wurtzite AlN co-doped with B (12.5% of cation sites) and Y (12.5% of cation sites), stress-free, Al$_{36}$B$_6$Y$_6$N$_{48}$ SQS supercell, one configuration, monodomain
functional: r2SCAN+rVV10
remark: not checked against measurements
elastic tensor component C$_{11}$: 295 GPa
elastic tensor component C$_{12}$: 130 GPa
elastic tensor component C$_{13}$: 121 GPa
elastic tensor component C$_{33}$: 277 GPa
elastic tensor component C$_{44}$: 88 GPa

polar o-ZrO$_2$ co-doped on the cation sublattice with Gd (3.12%) and Ta (3.12%), no applied stress, random alloy modelled by one Zr$_{30}$GdTaO$_{64}$ SQS, single-domain, axis convention: 1 the longest axis, 3 parallel to P on the fluorite-referenced branch
functional: HSE06 hybrid DFT
remark: not checked against measurements
elastic tensor component C$_{11}$: 337 GPa
elastic tensor component C$_{22}$: 398 GPa
elastic tensor component C$_{33}$: 389 GPa
elastic tensor component C$_{23}$: 129 GPa
elastic tensor component C$_{13}$: 96 GPa
elastic tensor component C$_{12}$: 130 GPa

wurtzite AlN with Ca on 16.7% of the cation sites and Ti on 16.7% of the cation sites, stress-free, one quasi-random Al32Ca8Ti8N48 cell, single domain
functional: r2SCAN meta-GGA
remark: not checked against measurements
elastic tensor component C$_{11}$: 287 GPa
elastic tensor component C$_{12}$: 131 GPa
elastic tensor component C$_{13}$: 111 GPa
elastic tensor component C$_{33}$: 242 GPa
elastic tensor component C$_{44}$: 86 GPa

polar orthorhombic (Pca21) ZrO$_2$ with 12.5% Ce on the cation sites, the dopants clustered on neighbouring sites, fully relaxed (zero stress), Zr$_{28}$Ce$_4$O$_{64}$ supercell, single ferroelectric domain, Voigt axes 1 ∥ long lattice vector and 3 ∥ P counted from fluorite
functional: DFT-LDA
remark: not checked against measurements
elastic tensor component C$_{11}$: 373 GPa
elastic tensor component C$_{22}$: 390 GPa
elastic tensor component C$_{33}$: 378 GPa
elastic tensor component C$_{23}$: 143 GPa
elastic tensor component C$_{13}$: 138 GPa
elastic tensor component C$_{12}$: 161 GPa